Simulation summary

MgMnZn4Se6 [P-6] | SevenNet-0 (machine-learned potential) (remark: doubtful: the cell and its end members may not have kept one structure) | formation energy referenced to the P-62m phases of MgMn5Se6 and MgZn5Se6 -13.77 meV per atom